Q: What does HSE06 hybrid DFT give for Ti₂NiAu (space group P4mm) (remark: doubtful: it includes the strain energy of another functional's geometry)?
A: The formation energy is -0.35 eV per atom.

Task: estimate the rev-vdW-DF2 result for ZrTaAu₈ (space group Cmmm).
Answer: formation energy -0.17 eV per atom

Q: What does GGA-PBEsol give for CaBiTeSeBr (space group C2/m)?
A: The formation energy is -1.10 eV per atom.

Task: estimate the GGA-PBEsol result for TiAlMo₁₂ (space group P2/m).
Answer: formation energy -0.09 eV per atom

Task: estimate the GGA-PBEsol result for Ba3SiGe2O9 (space group R-3m).
Answer: formation energy -2.55 eV per atom

Q: What does DFT-LDA give for BaIn₂O₄ (space group P2₁/m) (remark: doubtful: it includes the strain energy of another functional's geometry)?
A: The formation energy is -2.21 eV per atom.

Task: estimate the MACE-MPA-0 (machine-learned potential) result for La3CePt16In4 (space group P-43m).
Answer: formation energy -0.84 eV per atom

Q: What does GGA-PBEsol give for Mg5S3Te2 (space group Immm)?
A: The formation energy is -1.17 eV per atom.

Task: estimate the MACE-MPA-0 (machine-learned potential) result for Hf₄Mn₂FeCo₅ (space group C2/m).
Answer: formation energy -0.37 eV per atom

Q: What does GGA-PBEsol give for Pt7Ni2 (space group P-31m)?
A: The formation energy is -0.03 eV per atom.

Task: estimate the HSE06 hybrid DFT result for Ba2MoWO6 (space group Fm-3m) (remark: doubtful: it includes the strain energy of another functional's geometry).
Answer: formation energy -2.49 eV per atom

As measured, Pt3Si (phase not stated) has a formation enthalpy of -210.9 kJ/mol.
Task: estimate the optB88-vdW result for Fe3C-type Pt₃Si (remark: doubtful: it includes the strain energy of another functional's geometry).
Answer: formation energy -0.39 eV per atom

Task: estimate the r2SCAN meta-GGA result for Cs2Cd2SPo2 (space group C2/m).
Answer: formation energy -0.92 eV per atom

Q: What does r2SCAN meta-GGA give for Au₂CuAgIn₄Te₈ (space group Amm2)?
A: The formation energy is -0.33 eV per atom.

Task: estimate the HSE06 hybrid DFT result for Sc₃Zn₄Sn₂ (space group P-62m).
Answer: formation energy -0.48 eV per atom

Task: estimate the TM result for Ti₄C₃S (space group P6₃/mmc) (remark: doubtful: it includes the strain energy of another functional's geometry).
Answer: formation energy -1.16 eV per atom

Task: estimate the rVV10 result for NbW2MoS8 (space group Pm).
Answer: formation energy -0.98 eV per atom

Task: estimate the HSE06 hybrid DFT result for CaPd₂InGa (space group P4/nmm) (remark: doubtful: it includes the strain energy of another functional's geometry).
Answer: formation energy -0.80 eV per atom

Q: What does MACE-MPA-0 (machine-learned potential) give for Ga₇BAs₄Sb₄ (space group Amm2)?
A: The formation energy is -0.14 eV per atom.

Q: What does GGA-PBEsol give for Mg₃SSe₂ (space group Cc)?
A: The formation energy is -1.28 eV per atom.

Q: What does HSE06 hybrid DFT give for La4YCu5 (space group P4/mmm) (remark: doubtful: it includes the strain energy of another functional's geometry)?
A: The formation energy is -0.16 eV per atom.

Q: What does GGA-PBEsol give for Mo2Ge3 (space group C2/m)?
A: The formation energy is 0.01 eV per atom.

Task: estimate the MACE-MPA-0 (machine-learned potential) result for CaRuCoAs₂ (space group I-4m2).
Answer: formation energy -0.61 eV per atom

Q: What does TPSS give for Ca₃MgNb₂N₆ (space group P1)?
A: The formation energy is -1.15 eV per atom.